{"formula": "Si-terminated fluorite NiSi2(111) joined to a like-terminated fluorite NiSi2(111) slab through 8 × 10¹⁴ atoms cm⁻² of fluorine", "case": "bottom layer first, close-packed rows kept parallel, leads in twinned orientation", "xc": "r2SCAN meta-GGA", "remark": "an idealized interface; a lower structure may exist", "mean Bader partial charge of F in the interlayer [e]": -0.89, "shortest fluorine-silicon distance [Å]": 1.59, "shortest fluorine-nickel distance [Å]": 2.95}